First-principles data

hexagonal close-packed Al, biaxially strained by -2.4% in the (0001) plane by GGA-PBEsol (remark: without LO-TO splitting) -> ω_max(Γ) 309 cm-1